First-principles data

vacuum-separated HfO2 (101) slab containing 8 cation planes and constructed from the non-centrosymmetric orthorhombic structure (space group Pca2_1), polar axis c, with 2 × (F⁻ added on the positive face and O replaced by F on the negative face) per 36 Å² cell; r2SCAN+rVV10 (remark: not checked against measurements; includes the effect of the field from its faces' net charge; the bare film is only metastable; it may have no barrier to the lower form; only metastable); energy change from the bare film (per pair of charges put on the faces, taking up HF and giving off H2O, negative if favorable): -3.069 eV
GaN(10-10), with one NH2 on each top Ga and one H on each top N, etch step *NH + HF(g) → F (held as an anion, near the surface but with no covalent bond to it) + *NH-H (HF splitting its H-F bond), 0.99 nm² cell; RPBE//r2SCAN+rVV10 (remark: not checked against measurements); adsorption energy before reaction (negative if bound): -0.27 eV
a-InGaO (In:Ga = 1:5), O atom (bonded to 3 Ga; 2.79 Å from the defect) at an O vacancy holding two H (charge +2; as one H on metal and a hydroxyl; the missing O was bonded to 3 Ga; nearest metals Ga at 1.9 Å, Ga at 2.2 Å, Ga at 2.3 Å, In at 3.5 Å and Ga at 3.7 Å); r2SCAN (remark: not checked against measurements; a learned potential made the glass; without the cell's charged background, about 0.2 eV higher per unit of positive charge; with the core hole its sign may differ); initial-state O 1s binding-energy shift (relative to its element's mean in the defect-free film): -0.51 eV; initial-state O 1s binding-energy shift (relative to the same atom without the defect): 0.04 eV
bare tetragonal SrTiO3(001), TiO2-ended, ordered monolayer of the thiol C10H5F17S (R-SH → RS* + H*, R = 1H,1H,2H,2H-perfluorodecyl, H* on a surface anion), 2.2 molecules per nm², 2 per cell; optB88-vdW on rev-vdW-DF2 geometries (remark: not checked against measurements); reaction energy per molecule (from the uncoated surface and the gas, negative if favourable): -2.27 eV
amorphous InGaZnO4 with 6.9 OH per nm², band of the Al-O stretch of OH bonded to Al and In (mixed with the Al-O stretch of OH bonded to Al and Zn; one mode per cell) at the reacting site after the step O-AlCl2* + H2O → O-AlCl(OH)* + HCl (earlier: AlCl3 monomer binds at O-H and loses Cl as HCl), 1.2 nm² cell; PBEsol (remark: not checked against measurements; one small patch, and a learned potential made the glass; the product may have lower forms); infrared intensity (per cell, field normal to the surface): 5.6 km/mol
Si2N2O [Cmc21], Mn on Si's site, net spin 4 μB at charge -1 and 5 μB at charge -2; r2SCAN (remark: such values missed their lab check); emission width at 0 K (electron capture at charge -1): 0.57 eV; emission width at 0 K (hole capture at charge -2): 0.56 eV
magnesium cadmium telluride Mg3CdTe4 [P-43m], Sb_{Cd} defect, an ordered alloy; G₀W₀@r2SCAN + r2SCAN+rVV10 relaxation energies (remark: spin-orbit coupling matters here, and is left out; the host's gap may be too narrow; not converged with the cell's size; not checked against measurements); transition level above valence band (+1/0): 2.03 eV; transition level above valence band (0/-1): 2.50 eV
a-InGaO (In:Ga = 2:1), O atom (bonded to 2 In and 2 Ga at 1.92 to 2.52 Å), defect-free, quenched sample 6; r2SCAN with semicore states (remark: such values missed their lab check; a learned potential made the glass); quadrupole coupling C_Q of ¹⁷O: 3.00 MHz
F impurity at the Sigma 11 (113) symmetric tilt boundary about [1-10] in fcc Au, substituting on the most open Au site, one solute atom per 0.71 nm²; r2SCAN (remark: this method missed its lab check); segregation energy from a substitutional site in bulk Au (negative if bound): 0.09 eV
sapphire (Al2O3), Pd_{Al} defect, charge -1, spin 1, about C3 symmetry, nucleus: Al with 6 O at 1.89 to 1.95 Å, 2.68 Å from the atom with the most spin; r2SCAN on HSE06 geometries (remark: the isotropic part lacks core polarization); isotropic ²⁷Al hyperfine coupling a: -3.29 MHz; axial ²⁷Al hyperfine coupling b (A∥ = a + 2b): 0.71 MHz
a-GaZnO (Ga:Zn = 1:5), O atom (bonded to 4 Zn; 3.77 Å from the defect) at an O vacancy (charge +2; the missing O was bonded to 4 Zn; nearest metals Zn at 2.0 Å, Zn at 2.2 Å, Zn at 2.6 Å, Zn at 2.9 Å and Zn at 3.3 Å); r2SCAN (remark: not checked against measurements; a learned potential made the glass; without the cell's charged background, about 0.2 eV higher per unit of positive charge; with the core hole its sign may differ); initial-state O 1s binding-energy shift (relative to its element's mean in the defect-free film): 0.10 eV; initial-state O 1s binding-energy shift (relative to the same atom without the defect): 0.19 eV
the reaction O3* → O2* + O* on Rh(211) precovered with 7.5 O per nm², 1.07 nm² cell; optB88-vdW//rev-vdW-DF2 (remark: not checked against measurements; a stray imaginary mode, so a lower structure may lie near; an adsorbed state may be short-lived; it may split as it lands); reaction energy (each species adsorbed separately): -1.85 eV